Formula & System & Method & Remark & Gallium-71 quadrupolar coupling C_Q [MHz] & η$_{Q}$ \\
\hline
melt-quenched amorphous InGaZnO$_{4}$ (quench rate 3 K/ps) & Ga atom (neighbours O at 1.82, 1.84 and 1.96 Å; H at 1.72 and 1.76 Å; nearest metal Zn at 2.89 Å; 1.66 Å from the defect) at an O vacancy holding two H (charge 0; as two H on metals; the missing O was bonded to 2 In, 1 Ga and 1 Zn; nearest metals Ga at 1.7 Å, Zn at 2.0 Å, In at 2.2 Å, In at 2.6 Å and Zn at 3.3 Å) & r²SCAN & such values missed their lab check; a learned potential made the glass & -12.2 & 0.84 \\